Calculated properties

## bare monoclinic HfO2(-111), one impact of a neutral 50 eV Ne atom, incident along the normal, aimed at a point 0.1 Å from the highest Hf atom, on a line that passes 1.69 Å from O at the top and 0.10 Å from Hf 0.9 Å below the top, slab at 0 K
r2SCAN molecular dynamics results
remark: not checked against measurements; the pseudopotentials make the closest collision's repulsion too high; one trajectory, not a mean
number of target bonds broken and not re-formed: 0.00

## dimerized Si(100) (2×1) with a single Br chemisorbed on every dimer atom, one impact of a neutral 5 eV Cl atom, at normal incidence onto a 0 K slab, aimed 0.1 Å from the highest Si, flight line 0.77 Å from Br (height 2.1 Å above the top) and 0.10 Å from Si (at the top)
r2SCAN molecular dynamics results
remark: not checked against measurements; one trajectory, not a mean
number of target bonds broken and not re-formed: 0.00

## bare Mo(110), one impact of a neutral 50 eV Ar atom, incident along the normal, aimed at a point 0.1 Å from the middle of the widest gap between the top atoms, on a line that passes 1.56 Å from Mo at the top and 1.72 Å from Mo at the top, slab at 0 K
r2SCAN molecular dynamics results
remark: not checked against measurements; a longer run might end differently; one trajectory, not a mean
post-relaxation number of broken bonds between the remaining slab atoms: 9
count of newly formed bonds among the remaining slab atoms after relaxation: 3

## WSe2 in the monolayer limit, one impact of a neutral 25 eV H atom, normal incidence, impact line 0.51 Å from a top Se atom and 1.48 Å from a W atom 1.7 Å below the top, slab at 0 K
r2SCAN molecular dynamics results
remark: not checked against measurements; the pseudopotentials make the closest collision's repulsion too low; one trajectory, not a mean
number of target bonds broken and not re-formed: 0.00

## monolayer of WS2, one impact of a neutral 25 eV Ar atom, incident along the normal, on a line that passes 1.08 Å from S at the top and 1.12 Å from W 1.6 Å below the top, slab at 0 K
r2SCAN molecular dynamics results
remark: not checked against measurements; a longer run might end differently; one trajectory, not a mean
number of target bonds broken and not re-formed: 0.00

## self-supported h-BN sheet one atomic layer thick, one impact of a neutral 50 eV Ar atom, incident at 30° from the normal, on a line that passes 1.01 Å from N at the top and 0.24 Å from B at the top, slab at 0 K
r2SCAN molecular dynamics results
remark: not checked against measurements; one trajectory, not a mean
post-relaxation number of broken bonds between the remaining slab atoms: 0.00

## initially bare TiN(100), after adding 8.4 Cl per nm², one impact of a neutral 25 eV Ar atom, incident along the normal, on a line that passes 1.36 Å from Cl 2.2 Å above the top and 1.01 Å from N 0.3 Å below the top, slab at 0 K
r2SCAN molecular dynamics results
remark: not checked against measurements; one trajectory, not a mean
post-relaxation number of broken bonds between the remaining slab atoms: 2
count of newly formed bonds among the remaining slab atoms after relaxation: 2